{"formula": "In2TeS4", "sg": "C2/m", "case": "-2.25% biaxial strain in the (001) plane", "xc": "MACE-MPA-0+D3(BJ) (machine-learned potential)", "remark": "without LO-TO splitting", "highest-frequency Γ mode without LO–TO splitting [cm-1]": 343}
{"formula": "Ag₂AsPSr₂", "sg": "#38", "xc": "r²SCAN", "calculated energy gap [eV]": 0.3}
{"formula": "K₂MgS₄Si", "sg": "#121", "xc": "r²SCAN", "remark": "without LO-TO splitting", "highest-frequency Γ mode without LO–TO splitting [cm-1]": 513}
{"formula": "Ga₃InSSe₂Te", "sg": "#8", "xc": "rVV10", "average volume per atom [Å³/atom]": 28}
{"formula": "In2GaAlP3Bi", "sg": "Cm", "xc": "r²SCAN", "mass density [g/cc]": 5.096, "mean nearest-neighbour distance [Å]": 2.487, "a-axis length [Å]": 8.368, "unit-cell edge length b [Å]": 8.263, "lattice constant c [Å]": 5.921, "angle β between the conventional lattice vectors a and c [deg]": 90.08}
{"formula": "CZn₂", "sg": "#164", "xc": "PET-MAD-S 1.6 (machine-learned potential)", "average volume per atom [Å³/atom]": 13}
{"formula": "As₂BaBi", "sg": "#12", "xc": "PET-OMAD-S (machine-learned potential)", "E_form [eV atom⁻¹]": -0.5}
{"formula": "Au3O", "sg": "P-31m", "xc": "GGA-PBEsol", "average volume per atom [Å³/atom]": 15}